Computed values

HSE06 hybrid DFT run on BaCaS4Sr2 (space group Cmmm) finished: energy of mixing ΔE_mix (reference states: Sr3CaS4 and Ba3CaS4, both in space group Cmmm) = -1.719 meV/atom